rev-vdW-DF2 run on CH2NH adsorbed on Mo(111) finished: shortest interfacial C–Mo bond, adsorbate C to surface Mo = 2.34 Å, shortest interfacial N–Mo bond, adsorbate N to surface Mo = 2.14 Å, longest C–H bond in the adsorbed species = 1.11 Å, intramolecular C–N bond length of the adsorbed species = 1.45 Å, intramolecular N–H bond length of the adsorbed species = 1.02 Å